Computed values

## BaO<sub>4</sub>Ru in P2<sub>1</sub>/c
r2SCAN results
square root of the a-axis mean-square displacement of O at 298 K: 0.148 Å
RMS atomic displacement (O, b axis, 298 K): 0.156 Å
root mean square atomic displacement (O, ∥ c, 298 K): 0.147 Å

## Mg2NbN3 in C2/c
r2SCAN results
square root of the a-axis mean-square displacement of Mg at 298 K: 0.070 Å
RMS atomic displacement (Mg, b axis, 298 K): 0.074 Å
root mean square atomic displacement (Mg, ∥ c, 298 K): 0.072 Å
square root of the a-axis mean-square displacement of Nb at 298 K: 0.063 Å
RMS atomic displacement (Nb, b axis, 298 K): 0.056 Å
root mean square atomic displacement (Nb, ∥ c, 298 K): 0.054 Å

## tetragonal potassium azide
r2SCAN results
root mean square atomic displacement (K, ∥ c, 298 K): 0.138 Å
rms thermal displacement of K atoms normal to the c axis at 298 K: 0.145 Å
root mean square atomic displacement (N, ∥ c, 298 K): 0.176 Å
rms thermal displacement of N atoms normal to the c axis at 298 K: 0.134 Å

## CoIrO<sub>6</sub>Pt in P-31c
r²SCAN+U results
root mean square atomic displacement (Co, ∥ c, 298 K): 0.082 Å
rms thermal displacement of Co atoms normal to the c axis at 298 K: 0.069 Å
root mean square atomic displacement (Pt, ∥ c, 298 K): 0.063 Å
rms thermal displacement of Pt atoms normal to the c axis at 298 K: 0.053 Å
root mean square atomic displacement (Ir, ∥ c, 298 K): 0.064 Å
rms thermal displacement of Ir atoms normal to the c axis at 298 K: 0.053 Å

## Cu<sub>2</sub>S<sub>2</sub>Sr in Pnma
r2SCAN results
square root of the a-axis mean-square displacement of Sr at 298 K: 0.107 Å
RMS atomic displacement (Sr, b axis, 298 K): 0.092 Å
root mean square atomic displacement (Sr, ∥ c, 298 K): 0.088 Å
square root of the a-axis mean-square displacement of Cu at 298 K: 0.117 Å
RMS atomic displacement (Cu, b axis, 298 K): 0.124 Å
root mean square atomic displacement (Cu, ∥ c, 298 K): 0.127 Å

## C<sub>2</sub>Cs<sub>2</sub>Pt in P-3m1
r2SCAN results
root mean square atomic displacement (Cs, ∥ c, 298 K): 0.208 Å
rms thermal displacement of Cs atoms normal to the c axis at 298 K: 0.157 Å
root mean square atomic displacement (Pt, ∥ c, 298 K): 0.092 Å
rms thermal displacement of Pt atoms normal to the c axis at 298 K: 0.144 Å
root mean square atomic displacement (C, ∥ c, 298 K): 0.095 Å
rms thermal displacement of C atoms normal to the c axis at 298 K: 0.150 Å

## thallium(I) orthoborate in P6<sub>3</sub>/m
r2SCAN results
root mean square atomic displacement (Tl, ∥ c, 298 K): 0.152 Å
rms thermal displacement of Tl atoms normal to the c axis at 298 K: 0.152 Å
root mean square atomic displacement (B, ∥ c, 298 K): 0.120 Å
rms thermal displacement of B atoms normal to the c axis at 298 K: 0.124 Å
root mean square atomic displacement (O, ∥ c, 298 K): 0.170 Å
rms thermal displacement of O atoms normal to the c axis at 298 K: 0.148 Å

## Cd<sub>2</sub>H<sub>2</sub>O<sub>6</sub>S in C2/c
r2SCAN results
square root of the a-axis mean-square displacement of S at 298 K: 0.093 Å
RMS atomic displacement (S, b axis, 298 K): 0.104 Å
root mean square atomic displacement (S, ∥ c, 298 K): 0.106 Å
square root of the a-axis mean-square displacement of O at 298 K: 0.124 Å
RMS atomic displacement (O, b axis, 298 K): 0.134 Å
root mean square atomic displacement (O, ∥ c, 298 K): 0.128 Å

## Hf<sub>2</sub>MgO<sub>5</sub> in Cmcm
r2SCAN results
square root of the a-axis mean-square displacement of Mg at 298 K: 0.088 Å
RMS atomic displacement (Mg, b axis, 298 K): 0.073 Å
root mean square atomic displacement (Mg, ∥ c, 298 K): 0.070 Å
square root of the a-axis mean-square displacement of Hf at 298 K: 0.056 Å
RMS atomic displacement (Hf, b axis, 298 K): 0.058 Å
root mean square atomic displacement (Hf, ∥ c, 298 K): 0.060 Å

## MgO<sub>6</sub>Si<sub>2</sub>V in C2/c
r²SCAN+U results
square root of the a-axis mean-square displacement of Mg at 298 K: 0.088 Å
RMS atomic displacement (Mg, b axis, 298 K): 0.083 Å
root mean square atomic displacement (Mg, ∥ c, 298 K): 0.074 Å
square root of the a-axis mean-square displacement of V at 298 K: 0.064 Å
RMS atomic displacement (V, b axis, 298 K): 0.063 Å
root mean square atomic displacement (V, ∥ c, 298 K): 0.063 Å

## Mg2AlTaN4 in Pmn21
r2SCAN results
square root of the a-axis mean-square displacement of Mg at 298 K: 0.070 Å
RMS atomic displacement (Mg, b axis, 298 K): 0.068 Å
root mean square atomic displacement (Mg, ∥ c, 298 K): 0.080 Å
square root of the a-axis mean-square displacement of Al at 298 K: 0.061 Å
RMS atomic displacement (Al, b axis, 298 K): 0.063 Å
root mean square atomic displacement (Al, ∥ c, 298 K): 0.067 Å

## BaLa2CoS5 in I4/mcm
r2SCAN results
root mean square atomic displacement (Ba, ∥ c, 298 K): 0.109 Å
rms thermal displacement of Ba atoms normal to the c axis at 298 K: 0.115 Å
root mean square atomic displacement (La, ∥ c, 298 K): 0.092 Å
rms thermal displacement of La atoms normal to the c axis at 298 K: 0.083 Å
root mean square atomic displacement (Co, ∥ c, 298 K): 0.075 Å
rms thermal displacement of Co atoms normal to the c axis at 298 K: 0.097 Å

## Cu2FeSiSe4 in I-42m
r2SCAN results
root mean square atomic displacement (Cu, ∥ c, 298 K): 0.129 Å
rms thermal displacement of Cu atoms normal to the c axis at 298 K: 0.126 Å
root mean square atomic displacement (Fe, ∥ c, 298 K): 0.119 Å
rms thermal displacement of Fe atoms normal to the c axis at 298 K: 0.104 Å
root mean square atomic displacement (Si, ∥ c, 298 K): 0.092 Å
rms thermal displacement of Si atoms normal to the c axis at 298 K: 0.091 Å

## MnPtS<sub>4</sub> in C2/m
r²SCAN+rVV10 results
square root of the a-axis mean-square displacement of S at 298 K: 0.096 Å
RMS atomic displacement (S, b axis, 298 K): 0.079 Å
root mean square atomic displacement (S, ∥ c, 298 K): 0.083 Å

## BLiO<sub>5</sub>U in P2<sub>1</sub>/c
r2SCAN results
square root of the a-axis mean-square displacement of B at 298 K: 0.095 Å
RMS atomic displacement (B, b axis, 298 K): 0.082 Å
root mean square atomic displacement (B, ∥ c, 298 K): 0.072 Å
square root of the a-axis mean-square displacement of O at 298 K: 0.115 Å
RMS atomic displacement (O, b axis, 298 K): 0.103 Å
root mean square atomic displacement (O, ∥ c, 298 K): 0.104 Å

## Ba4PdTi2O10 in Cmce
r2SCAN results
square root of the a-axis mean-square displacement of Ti at 298 K: 0.065 Å
RMS atomic displacement (Ti, b axis, 298 K): 0.071 Å
root mean square atomic displacement (Ti, ∥ c, 298 K): 0.067 Å
square root of the a-axis mean-square displacement of O at 298 K: 0.094 Å
RMS atomic displacement (O, b axis, 298 K): 0.093 Å
root mean square atomic displacement (O, ∥ c, 298 K): 0.104 Å

## BaIn<sub>2</sub>Se<sub>2</sub>Te<sub>2</sub> in Cccm
r²SCAN+rVV10 results
square root of the a-axis mean-square displacement of Ba at 298 K: 0.149 Å
RMS atomic displacement (Ba, b axis, 298 K): 0.111 Å
root mean square atomic displacement (Ba, ∥ c, 298 K): 0.128 Å
square root of the a-axis mean-square displacement of In at 298 K: 0.101 Å
RMS atomic displacement (In, b axis, 298 K): 0.143 Å
root mean square atomic displacement (In, ∥ c, 298 K): 0.138 Å

## groatite (CaH<sub>2</sub>Mn<sub>2</sub>NaO<sub>12</sub>P<sub>3</sub>)
r²SCAN+U results
square root of the a-axis mean-square displacement of Mn at 298 K: 0.081 Å
RMS atomic displacement (Mn, b axis, 298 K): 0.081 Å
root mean square atomic displacement (Mn, ∥ c, 298 K): 0.086 Å
square root of the a-axis mean-square displacement of H at 298 K: 0.131 Å
RMS atomic displacement (H, b axis, 298 K): 0.127 Å
root mean square atomic displacement (H, ∥ c, 298 K): 0.170 Å

## In2Te5 in I4/m
r²SCAN+rVV10 results
root mean square atomic displacement (In, ∥ c, 298 K): 0.103 Å
rms thermal displacement of In atoms normal to the c axis at 298 K: 0.145 Å
root mean square atomic displacement (Te, ∥ c, 298 K): 0.126 Å
rms thermal displacement of Te atoms normal to the c axis at 298 K: 0.127 Å

## CaNi<sub>2</sub>O<sub>6</sub>Te in R3
r²SCAN+U results
root mean square atomic displacement (Ca, ∥ c, 298 K): 0.078 Å
rms thermal displacement of Ca atoms normal to the c axis at 298 K: 0.074 Å
root mean square atomic displacement (Ni, ∥ c, 298 K): 0.071 Å
rms thermal displacement of Ni atoms normal to the c axis at 298 K: 0.068 Å
root mean square atomic displacement (Te, ∥ c, 298 K): 0.055 Å
rms thermal displacement of Te atoms normal to the c axis at 298 K: 0.054 Å

## S<sub>2</sub>Sc<sub>2</sub>Te in Immm
r²SCAN+rVV10 results
square root of the a-axis mean-square displacement of S at 298 K: 0.090 Å
RMS atomic displacement (S, b axis, 298 K): 0.073 Å
root mean square atomic displacement (S, ∥ c, 298 K): 0.102 Å

## zircon-type praseodymium orthovanadate
r2SCAN results
root mean square atomic displacement (Pr, ∥ c, 298 K): 0.060 Å
rms thermal displacement of Pr atoms normal to the c axis at 298 K: 0.080 Å
root mean square atomic displacement (V, ∥ c, 298 K): 0.057 Å
rms thermal displacement of V atoms normal to the c axis at 298 K: 0.080 Å
root mean square atomic displacement (O, ∥ c, 298 K): 0.085 Å
rms thermal displacement of O atoms normal to the c axis at 298 K: 0.110 Å

## Ta3Se4 in P63/m
r2SCAN results
root mean square atomic displacement (Ta, ∥ c, 298 K): 0.071 Å
rms thermal displacement of Ta atoms normal to the c axis at 298 K: 0.066 Å
root mean square atomic displacement (Se, ∥ c, 298 K): 0.068 Å
rms thermal displacement of Se atoms normal to the c axis at 298 K: 0.075 Å

## O<sub>6</sub>Sr<sub>2</sub>TaTm in P2<sub>1</sub>/c
r2SCAN results
square root of the a-axis mean-square displacement of Sr at 298 K: 0.084 Å
RMS atomic displacement (Sr, b axis, 298 K): 0.088 Å
root mean square atomic displacement (Sr, ∥ c, 298 K): 0.085 Å
square root of the a-axis mean-square displacement of Tm at 298 K: 0.060 Å
RMS atomic displacement (Tm, b axis, 298 K): 0.059 Å
root mean square atomic displacement (Tm, ∥ c, 298 K): 0.060 Å